Calculated properties

HSE06 ΔSCF on r2SCAN+rVV10 geometries predicts that a surface Si atom (bonded to 3 Si, and to F of the adsorbate; level with the adsorbate-free surface's top heavy atom) beside reacted NF3 (split into F2HN (with H from the slab, with no bond to the surface) and F (on Si)) on H-terminated Si(110) (one H per top-layer Si atom) (θ = 0.80 nm⁻²) (remark: other products may be lower) has a core-level Si 2p3/2 binding energy (from the vacuum level of the adsorbate-free surface, calibrated to one measured line) of 105.21 eV and a core-level Si 2p3/2 binding-energy shift (relative to the substrate's own line) of 1.25 eV. LC-ωPBE-D3(BJ)/SMD//B3LYP-D4 predicts that aqueous silicon–hydrogen bond oxidation in the SiH(SiH3)(OH)–H cluster model of Si with peracetic acid as the oxidizing agent (extra explicit H2O: 3, etchant: 1 M, path: alternative to the lowest found, mechanism: one-step oxidation) (remark: this method missed its lab check) has a Gibbs energy barrier at 25 °C (largest rise from the reactants or any minimum reached first) of 155.4 kJ/mol. rev-vdW-DF2//r2SCAN+rVV10 gives the reaction O-Zr(NMe2)3* + O → O-Zr(NMe2)2(NMeCH2)* + OH (hydrogen abstraction by a radical; following O-H* + Zr(NMe2)4 → O-Zr(NMe2)3* + HNMe2; the grafted Zr is bonded to two O of the surface) on hydroxylated m-ZrO2(-111) surface with 4.5 nm⁻² of bridging OH (simulation box cross-sectional area: 1.33 nm2) (remark: not checked against measurements) a reaction energy (from the separated reactants to the separated products) of -0.90 eV. r2SCAN+rVV10 predicts that the reaction La-O-H* + AlMe3 → La-O-AlMe2* + CH4 (next cycle's ligand exchange; following O-H* + LaCp3 → O-La(C5H5)2* + CpH and then O-La(C5H5)2* + H2O → O-La(C5H5)(OH)* + CpH and then O-La(C5H5)(OH)* + H2O → O-La(OH)2* + CpH; the grafted La is bonded to two O and two OH of the surface) on α-cristobalite SiO2(101) with 4.9 single silanols per nm² (1.63 nm² cell) (remark: this method missed its lab check on barriers; the starting surface has a lower form) has an activation barrier (from the adsorbed state) of 1.19 eV, a transition-state energy (relative to the separated reactants) of -0.91 eV and a reverse barrier (from the adsorbed products) of 1.15 eV.